First-principles data

Calculations on interstitial H near the interfaces of the Si(001)/SiO2/ZrO2 stack (d = 2.1 Å into a-SiO2 from the first SiO2/ZrO2 interface (interface 2), 1×O in the +1 state, 1×Zr in the -1 state) with TASK (remark: one site in one model; the same calculation in HSE06 missed its lab check) yield an effective correlation energy U (charge 0) of -4.63 eV.
Calculations on a missing Si atom near the interface of SiO2 with Si(001) (model 3) (depth 3.4 Å in Si (interface 1), site coordinated by 4 Si) with HISS (remark: one site in one model; a nearby site is lower; a lower state of another sort isn't counted; includes a wider rearrangement of the stack; the same calculation in HSE06 missed its lab check) yield an effective correlation energy U (charge -1) of 0.50 eV.